First-principles data

PBE0-D3(BJ)//ωB97X-D3(BJ) gives the gas-phase dissociation AlCl2(hfac) → AlCl(hfac) + Cl (hfac: hexafluoroacetylacetonato) (remark: not checked against measurements) a D_0 of 4.45 eV.

r²SCAN+rVV10 gives a vacuum-separated Hf$_{0.5}$Zr$_{0.5}$O$_2$ (111) slab containing 5 cation layers and constructed from the monoclinic structure (space group P21/c) (Hf and Zr in alternate planes, with 3 H2O taken up on each face per 49 Å² cell) (remark: not checked against measurements) an E$_{form}$ from bulk monoclinic P21/c and free molecular H$_2$O at 0 K of 36.2 meV per cation.

PBEsol predicts that a 2-atom cobalt nucleus on clean TiN(111) (Ti-terminated) (lowest flat-lying form) (remark: includes a change of the slab's own moment; the slab's magnetism may be an artefact; its magnetic state differs between methods) has a shortest intracluster Co–Co distance of 2.67 Å, a d$_{min}$ to surface Ti of 2.28 Å, a net atomic charge summed over the cluster, Bader method of -1.63 e, a sum of the Hirshfeld spin moments of the cluster atoms of 0.2 μB and an E$_{adh}$ (vs. isolated cluster at its as-adsorbed geometry, positive if bound) of 8.77 eV.

HISS gives O vacancy near the amorphous Al$_2$O$_3$/amorphous InGa$_3$Zn$_2$O$_8$ interface (3.9 Å into the amorphous InGa3Zn2O8 from interface 2, at a site bonded to 2 Ga + 1 Zn) (remark: one site in one model; a metastable level in HSE06; the same calculation in HSE06 missed its lab check) an E(+1/0) − E$_V$, with E$_V$ of amorphous InGa$_3$Zn$_2$O$_8$ of 2.59 eV.

HSE06 on r²SCAN+rVV10 geometries gives perovskite-type SrTiO$_3$ co-doped on the Ti sublattice with 1 Ga and 1 Nb per 4 formula units (lowest arrangement found, stress-free, space group P4) (remark: not checked against measurements) a computed band-gap energy of 3.09 eV.

ωB97X-D3(BJ) gives gaseous BMe(NH2)⁻ (singlet, anion of: amido(methyl)boron) (remark: more diffuse functions might bind the anion more) a ZPE correction of 1.738 eV, a lowest harmonic vibrational wavenumber of 84 cm⁻¹ and a highest vibrational frequency in the harmonic approximation of 3713 cm⁻¹.

harmonic transition-state theory on RPBE//rev-vdW-DF2 predicts that the reaction of surface-bound MoNI$_3$ with one hydrogen adatom that leaves MoNI$_2$ and HI adsorbed on the Mo/N-terminated (001) face of beta-phase Mo$_2$N (remark: the program warned about an electronic state; the barrier may be far too high, as the path may not begin at the reactant's lowest pose; no saddle, and the path may rise further) has a lg(k$_f$/s⁻¹) at 200 °C, site-normalised, unit coverages of -18.3, a lg(k$_f$/s⁻¹) at 300 °C, site-normalised, unit coverages of -13.1, a lg(k$_f$/s⁻¹) at 400 °C, site-normalised, unit coverages of -9.4 and a log10 of the reverse reaction rate per site in s⁻¹ at unit coverages and 300 °C of 1.7.

r²SCAN on HSE06 geometries predicts that N on O's site next to a vacancy of O in alpha-Al2O3 [R-3c] (charge 0, spin 1/2, about C1 symmetry, nucleus: O with 4 Al at 1.88 to 2.00 Å, 1.94 Å from the atom with the most spin) (remark: in a test radical the isotropic part was over 25% off the all-electron value) has a ¹⁷O Fermi contact term of -31.0 MHz and an anisotropic ¹⁷O hyperfine coupling constant b (A∥ = a + 2b) of -4.69 MHz.